First-principles data

According to DFT (PBEsol), ordered Ta0.5Nb0.5O2 [P2_1/c] (under uniaxial strain of -1.5% in the [100] direction) has a mean density of states in a window of roughly ±0.4 eV centred on E_F of 0.436 states/eV per atom, an E(ε) − E(0) of 1.534 meV atom⁻¹ and an axial stress under uniaxial loading (tensile positive) of -2.533 GPa.
According to DFT (PBEsol), Ge3Ni5 [C2/c] (under uniaxial strain of -2% in the [001] direction) has a mean density of states in a window of roughly ±0.4 eV centred on E_F of 0.524 states/eV per atom, an E(ε) − E(0) of 2.721 meV atom⁻¹ and an axial stress under uniaxial loading (tensile positive) of -3.573 GPa.